Calculated properties

[ωB97M-V without VV10//ωB97X-D3(BJ)] gaseous Al(PH3), name: (phosphine)aluminium: electric dipole moment = 2.10 D
[ωB97M-V without VV10//ωB97X-D3(BJ)] gaseous PH(OMe), name: hydrido(methoxo)phosphorus: electric dipole moment = 1.19 D